Computed values

Calculations on NaCu4S3 (R-3m) (element: Cu) with r²SCAN yield a mean copper binding energy at interstitial sites of -0.31 eV, a volume expansion upon Cu insertion of 20.6 % and an E_hull of the Cu-filled phase (that phase excluded from the hull) of 80 meV/atom.

With r²SCAN, we obtain for Mg2RuRh (I4/mmm) a formation enthalpy of -0.07 eV per atom.